* bare Co(0001), C atom (in CH3; bonded to 3 H, and to 3 Co of the surface) of the adsorbed product of the step OMe* → O* + CH3* (earlier: OMe is adsorbed alone), coverage 1.19 per nm²: PBEsol ΔSCF on r2SCAN+rVV10 geometries (remark: not checked against measurements; the product may have lower forms) core-level C 1s binding-energy shift (relative to C bonded to 3 H and O in gaseous MeOH, after adding the adsorbate-free surface's work function) -3.63 eV